DFT results

Calculations on the gas-phase ion-pair formation e⁻ + Ti(NH2)2(NMe2) → Ti(NH2)2⁻ + NMe2⁺ (rearranged) + e⁻ with ωB97M-V//ωB97X-D3(BJ) (remark: not checked against measurements) yield a thermodynamic threshold energy at 0 K of 8.87 eV. Calculations on the vacancy-P pair (V_{Si}–P_{Si}) in alpha-quartz SiO2 (μ_tot(q = 0) = 1 μB, μ_tot(q = -1) = 0 μB, q = -1 in a metastable atomic configuration) with DD-r2SCAN (remark: other motions may carry the capture; one vibration describes it poorly; such barriers missed their lab check, and real ones can be far lower) yield a Marcus barrier for conduction-band electron capture by the 0 charge state of 0.44 eV. Calculations on vacancy-mediated Sn diffusion in Al2 Au1 (Fm-3m) (Al-substitutional, in a pair with V_Al, rich limits at Δμ_i = 0 or zero vacancy formation energy, whichever is reached first, without other compounds) with optB86b-vdW on r2SCAN geometries (remark: the same calculation in r2SCAN missed its lab check; diffusion in real samples may be far faster) yield an Au-rich activation energy for diffusion via equilibrium vacancies of 1.64 eV and an Al-rich activation energy for diffusion via equilibrium vacancies of 2.31 eV. With r2SCAN with a full core hole, we obtain for an O atom (neighbours Ga at 1.85 Å (which has 4 O), Ga at 1.89 Å (4 O), Zn at 2.03 Å (4 O); 2.53 Å from the defect) at an O vacancy (charge +2; the missing O was bonded to 1 In, 1 Ga and 1 Zn; nearest metals Zn at 2.4 Å, In at 2.5 Å, Ga at 2.7 Å, Zn at 3.0 Å and In at 3.2 Å) in InGaZnO4 in a low-density amorphous state at 5.53 g/cm³ (broadening width 1 eV, energies corrected to reproduce the experimental peak in ZnO) (remark: such values missed their lab check; a learned potential made the glass) an onset energy of the oxygen K-edge NEXAFS spectrum at the 0.25 Mb level of 532.85 eV, an E_centroid (O K-edge XAS, 528–548 eV) of 538.34 eV and an energy of the sole O K-edge XANES peak of 534.9 eV. Calculations on the band of the antisymmetric C-H stretch of CH3 bonded to three Ru (2 modes per cell) at the reacting site before the step Me* → CH2* + H* (earlier: Me is adsorbed alone) on Ru(0001) (clean) (1.0 nm² surface cell) with rev-vdW-DF2 (remark: not checked against measurements) yield an absolute IR intensity A per cell (E-field perpendicular to the surface) of 0.0 km/mol. Calculations on an ordered monolayer of the phosphonic acid C11H25O4P (R-PO(OH)2 → RPO3H* + ½ H2, R = 11-hydroxyundecyl) on bare Pt(111) (5 molecules per nm², 1 per cell) with r2SCAN+rVV10 on rev-vdW-DF2 geometries (remark: not checked against measurements) yield a φ (uncoated substrate) of 5.84 eV. With harmonic transition-state theory on rev-vdW-DF2, we obtain for the reaction AlH3I* → AlH2I* + H* on Al-terminated D023-ZrAl3(110) (remark: this method missed its lab check on barriers) a log10(k_1/s⁻¹), forward step, T = 200 °C of 12.2, a log10(k_1/s⁻¹), forward step, T = 300 °C of 12.4, a log10(k_1/s⁻¹), forward step, T = 400 °C of 12.5 and a common logarithm of the rate constant of the back reaction in s⁻¹ per site, at 300 °C and unit coverages of 10.5. Calculations on the product complex of the gas-phase reaction Hf(CH3O)(MeCp)2(CH3) + HOSiH2OSiH2OH → Hf(OSiH2OSiH2OH)(MeCp)2(CH3) + CH3OH (singlet; path: proton relay through the neighboring OH; second reactant: a molecular model of a pair of neighbouring silanols; surface modeled: silica) with ωB97X-D3(BJ) yield a relative entropy at 298 K and 1 bar (vs. separated reactants) of -197.7 J/(mol K) and a Hirshfeld partial charge summed over the first reactant's atoms of 0.19 e. With DD-PBE0 on HSE06 geometries, we obtain for the H-Cl pair (H_{i}–Cl_{O}) in m-ZrO2 (charge +1, spin 1/2, on the O site with 3 Zr at a mean 2.09 Å, about C1 symmetry, nucleus: O with 4 Zr at 2.14 to 2.27 Å, 2.2 Å from the atom with the most spin) (remark: this charge is never the stable one) a Fermi contact hyperfine coupling a_iso of ¹⁷O of 2.14 MHz, a ¹⁷O dipolar hyperfine coupling T (A∥ = a_iso + 2T) of -2.77 MHz, a C_Q(¹⁷O) of -0.76 MHz and a ∫(ρ↑ − ρ↓) dV over the atom's Voronoi cell of 0.031 electrons. Calculations on single-layer SnTe with the SnS-type structure (in a form that is relaxed from a start with the two planes slid opposite ways, and the metals close together between the chalcogens, on the polar form's lattice) with r2SCAN+rVV10 (remark: not checked against measurements) yield a ΔE vs. the polar structure of 154.03 meV per 4-atom cell. With HSE06 on r2SCAN+rVV10 geometries, we obtain for a bilayer of GaSe-type Ga2SSe (S-Ga-Ga-Se from the bottom) on GaSe in AbbA BccB stacking (bottom-up stacking notation, uppercase anions, strained into a commensurate 1×1 cell) (remark: not checked against measurements) a valence band edge vs. the vacuum level above the top surface (at 0.14 of the way along Γ→K) of -5.945 eV, a projected weight of the highest-energy valence band state on layer 1 from the bottom of 63 %, a projected weight of the highest-energy valence band state on layer 2 from the bottom of 37 %, an E_C(Γ) − E_vac,top of -3.461 eV, a CBM weight on layer 1 from the bottom of 9 % and a CBM weight on layer 2 from the bottom of 91 %. With PBE0-D3(BJ)//ωB97X-D3(BJ), we obtain for the gas-phase dissociative electron attachment e⁻ + YCl3(PMe3) → YCl2(PMe3)⁻ (as loosely held pieces) + Cl (remark: not checked against measurements; a ground state's spin is unsure) a thermodynamic threshold energy at 0 K of 5.18 eV.